V2Pd3Au3 in Fmmm / DFT (r2SCAN) / mean atomic volume 16 A^3/atom